Calculated properties

| crystal | space group | system | theory | remark | magnetic ions' share of the states at the poorer edge of that gap [%] |
|---|---|---|---|---|---|
| monoclinic GdBi₃Fe₄O₁₂ | Pm | - | PBEsol+DMFT at 600 K | - | 40 |
| orthorhombic Ba₄FeNbO₈ | Cmmm | double counting: following, bands: pbesol, kelvin: 600 | PBEsol+DMFT at 600 K | - | 1 |
| orthorhombic CaNi₂O₄ | Cmcm | - | r2SCAN+DMFT at 600 K | - | 0.00 |
| orthorhombic MgRuO₄ | Cmcm | double counting: following, bands: r2scan, kelvin: 600 | r2SCAN+DMFT at 600 K | - | 46 |
| tetragonal Sr₄Fe₃O₁₀ | I4/mmm | - | PBEsol+DMFT at 600 K | - | 0.00 |
| Fe2P2O7 | P-1 | - | PBEsol+DMFT at 600 K | - | 85 |
| K3MgCo2F9 | P4/mmm | - | PBEsol+DMFT at 600 K | - | 97 |
| tetragonal CaCo₂O₄ | I4₁/a | - | PBEsol+DMFT at 600 K | - | 72 |
| pyrochlore Ca₂Ru₂O₇ | - | - | PBEsol+DMFT at 600 K | - | 0.00 |
| MgMnF5 | C2/c | double counting: following, bands: pbesol, kelvin: 600 | PBEsol+DMFT at 600 K | - | 81 |
| Fe2Ge3O8 | C2/m | - | PBEsol+DMFT at 600 K | - | 0.00 |
| rhombohedral CeMo₆S₈ | R3̄ | - | PBEsol+DMFT at 600 K with no 4f levels on trivalent Ce | - | 0.00 |
| perovskite-type CdVO₃ | - | - | PBEsol+DMFT at 600 K | - | 0.00 |
| mullite-type Bi₂Fe₄O₉ | - | - | PBEsol+DMFT at 600 K | - | 6 |
| orthorhombic SrMnSnS₄ | Fdd2 | - | PBEsol+DMFT at 600 K | - | 2 |
| pyrochlore Er₂V₂O₇ | - | - | PBEsol+DMFT at 600 K | 4f levels left out | 85 |